DFT results

A (110) slab of Mo1 Nb3 W4 (P4mm) (6.7 Å film) was studied in GGA-PBEsol, where its work function equals 4.75 eV. Within HSE06 hybrid DFT, a (10-11) slab of Ba4 In1 Zn2 (R-3m) (14.6 Å film) is found to have a work function of 2.28 eV.